Calculated properties

La11Rh4Ag9 (space group Cmmm, orthorhombic) by r2SCAN → worst-axis resistivity scaling figure of merit ρ0 × λ 41.9 ×10⁻¹⁶ Ω m²
CrMn2Ru3 (space group C2/c, monoclinic) by r2SCAN → worst-axis resistivity scaling figure of merit ρ0 × λ 19.7 ×10⁻¹⁶ Ω m²
Tb2MgPd2 (space group P4/mbm, tetragonal) by r2SCAN → worst-axis resistivity scaling figure of merit ρ0 × λ 16.3 ×10⁻¹⁶ Ω m²
SrZnGaGe2 (space group I-4m2, tetragonal) by r2SCAN → worst-axis resistivity scaling figure of merit ρ0 × λ 40.8 ×10⁻¹⁶ Ω m²
V5Cr4Ni (space group P4/mmm, tetragonal) by r2SCAN → worst-axis resistivity scaling figure of merit ρ0 × λ 15.9 ×10⁻¹⁶ Ω m², transport spin polarization -31 %
Mn2Pd3CuIn2 (space group R3m, rhombohedral) by r2SCAN → worst-axis resistivity scaling figure of merit ρ0 × λ 14.1 ×10⁻¹⁶ Ω m², transport spin polarization 46 %
Zr3ZnIn (space group P21/m, monoclinic) by r2SCAN → worst-axis resistivity scaling figure of merit ρ0 × λ 45.1 ×10⁻¹⁶ Ω m²
TaPdGe (space group Pnma, orthorhombic) by r2SCAN → worst-axis resistivity scaling figure of merit ρ0 × λ 25.4 ×10⁻¹⁶ Ω m²
Ca2Cu5Au5 (space group Pmmm, orthorhombic) by r2SCAN → worst-axis resistivity scaling figure of merit ρ0 × λ 16.6 ×10⁻¹⁶ Ω m²
Au5Sb4 (space group I4/m, tetragonal) by r2SCAN+rVV10 → worst-axis resistivity scaling figure of merit ρ0 × λ 20.9 ×10⁻¹⁶ Ω m²
Ca2Ir4ZnAs3 (space group P-4m2, tetragonal) by r2SCAN → worst-axis resistivity scaling figure of merit ρ0 × λ 28.9 ×10⁻¹⁶ Ω m²
Y2NiRuGa4 (space group Amm2, orthorhombic) by r2SCAN → worst-axis resistivity scaling figure of merit ρ0 × λ 27.3 ×10⁻¹⁶ Ω m²
ordered In0.4Ga0.4Al0.2 (space group P4/mbm, tetragonal) by r2SCAN → worst-axis resistivity scaling figure of merit ρ0 × λ 9.09 ×10⁻¹⁶ Ω m²
CaLaMg2Co (space group P4/mmm) by r2SCAN → worst-axis resistivity scaling figure of merit ρ0 × λ 41.0 ×10⁻¹⁶ Ω m²
Zr2Rh4In3 (space group C2/m, monoclinic) by r2SCAN → worst-axis resistivity scaling figure of merit ρ0 × λ 38.2 ×10⁻¹⁶ Ω m²
Mg2Pt2Zn (space group Immm, orthorhombic) by r2SCAN → worst-axis resistivity scaling figure of merit ρ0 × λ 17.3 ×10⁻¹⁶ Ω m²
Ba3Ag2N (space group C2/c, monoclinic) by r2SCAN → worst-axis resistivity scaling figure of merit ρ0 × λ 87.5 ×10⁻¹⁶ Ω m²
V4CuGaC2 (space group P-6m2) by r2SCAN → worst-axis resistivity scaling figure of merit ρ0 × λ 42.3 ×10⁻¹⁶ Ω m²
ScZrGa (space group P63/mmc, hexagonal) by r2SCAN → worst-axis resistivity scaling figure of merit ρ0 × λ 40.1 ×10⁻¹⁶ Ω m²
Sr3Pt3Cu (space group C2/m, monoclinic) by r2SCAN → worst-axis resistivity scaling figure of merit ρ0 × λ 57.8 ×10⁻¹⁶ Ω m²
Ru3Rh13 (space group Amm2, orthorhombic) by r2SCAN → worst-axis resistivity scaling figure of merit ρ0 × λ 5.65 ×10⁻¹⁶ Ω m²
Sc3FeRu2 (space group P4/mmm) by r2SCAN → worst-axis resistivity scaling figure of merit ρ0 × λ 17.3 ×10⁻¹⁶ Ω m²
ordered In0.75Al0.25Te (space group Pmn21, orthorhombic) by r2SCAN+rVV10 → worst-axis resistivity scaling figure of merit ρ0 × λ 73.2 ×10⁻¹⁶ Ω m²
Sr2Ga7Ge (space group P-4m2, tetragonal) by r2SCAN → worst-axis resistivity scaling figure of merit ρ0 × λ 87.2 ×10⁻¹⁶ Ω m²
La6IrGe2 (space group P-62m, hexagonal) by r2SCAN → worst-axis resistivity scaling figure of merit ρ0 × λ 20.7 ×10⁻¹⁶ Ω m²
Ca2Ni2P (space group C2/c, monoclinic) by r2SCAN → worst-axis resistivity scaling figure of merit ρ0 × λ 78.9 ×10⁻¹⁶ Ω m²
Pd6AlSb2 (space group P-62m, hexagonal) by r2SCAN → worst-axis resistivity scaling figure of merit ρ0 × λ 30.1 ×10⁻¹⁶ Ω m²
VNi14Sn (space group P4/mmm, tetragonal) by r2SCAN → worst-axis resistivity scaling figure of merit ρ0 × λ 18.0 ×10⁻¹⁶ Ω m², transport spin polarization 28 %
HfRh3Zn2 (space group P-3m1, trigonal) by r2SCAN → worst-axis resistivity scaling figure of merit ρ0 × λ 23.0 ×10⁻¹⁶ Ω m²
MgHf2P3 (space group P-3m1, trigonal) by r2SCAN → worst-axis resistivity scaling figure of merit ρ0 × λ 61.6 ×10⁻¹⁶ Ω m²
Mn2PtTe6 (space group P-31m, trigonal) by r2SCAN+rVV10 → worst-axis resistivity scaling figure of merit ρ0 × λ 30.6 ×10⁻¹⁶ Ω m², transport spin polarization 43 %
Sc3MgGa2 (space group P-3m1, trigonal) by r2SCAN → worst-axis resistivity scaling figure of merit ρ0 × λ 23.0 ×10⁻¹⁶ Ω m²